Simulation summary

compound; case; method; remark; r_min(B–C) measured from the solute [Å]; r_min(B–Cu) measured from the solute [Å]; r_min(B–Si) measured from the solute [Å]; Bader charge of the B solute [e]; Voronoi polyhedral volume of the B solute atom [Å3]
B at the Cu(111)/3C-SiC(111) coincidence interface with Si-terminated SiC; minimum-energy site, areal solute density 1/0.72 nm⁻², commensurate 13:9 surface cells, θ = 13.9°, ε(SiC) = -1.4%, -1.4%; r2SCAN; an idealized interface, with no sites tried inside the SiC; 1.62; 2.00; 2.06; -0.11; 8.3